[r²SCAN] LaCuGe₃ (Cmmm, #65): Ge 4s PDOS per atom integrated over occupied states = 1.4, occupied Ge 4s band centre relative to EF = -8.88 eV, Ge 4p PDOS per atom integrated over occupied states = 2.7, occupied Ge 4p band centre relative to EF = -3.35 eV
[r²SCAN] SrPdGe2 (R-3m): maximum ρλ over the transport axes = 33.7 ×10⁻¹⁶ Ω m²
[r2SCAN+rVV10] Y₂SnP (R3̄m, #166): DOS at the Fermi level (SOC included) = 0.32 per eV per atom
[r²SCAN] Ti2CoNiPt2Al2 (P-4m2): maximum ρλ over the transport axes = 21.3 ×10⁻¹⁶ Ω m²
[r2SCAN+rVV10] RbAuSiS₃ (C2/m, #12): electron effective mass m* = 0.40 m₀
[r2SCAN+U+rVV10] RbCuFe₂Br₈ (C2/m, #12): hole eff. mass (4° from bc-plane normal) = 6.7 m₀, hole effective mass mh* at 4° from [001] = 18 m₀, hole effective mass along b = 19 m₀
[r²SCAN] MnAuAl (P6₃/mmc, #194): net magnetization = 0.0 μB per atom
[r²SCAN] CoRhPt₂ (P4/mmm, #123): formation enthalpy = -0.1 eV/atom
[r²SCAN] tetragonal TaRu: mean net atomic charge of Ta from Bader analysis = 1.20 e, mean net atomic charge of Ru from Bader analysis = -1.20 e
[r2SCAN+rVV10] Na3GdCl6 (R3): opposite-spin valence band edge below the VBM = 0.13 eV, E_CBM(opposite spin) − E_CBM = 1.22 eV
[r²SCAN] Ag2V2O7 (C2/m): stiffness coefficient c44 = 52.3 GPa, stiffness coefficient c55 = 36.5 GPa, stiffness coefficient c66 = 18.1 GPa, stiffness coefficient c15 = 14.5 GPa, stiffness coefficient c25 = 36.8 GPa, stiffness coefficient c35 = 39.9 GPa
[r2SCAN+U] K₂Fe(TeO₄)₂·2H₂O (P1̄, #2): formation enthalpy = -1.3 eV/atom